First-principles data

Compound, Symmetry, Theory, Calculated density [g/cm3], Mean nearest-neighbor separation [Å], Unit-cell edge length a [Å], c [Å], Average distance from the Ti site to its 16 nearest neighbors [Å]
Ti2IrGa3, R-3m, r2SCAN, 9.054, 2.646, 5.063, 12.32, 2.996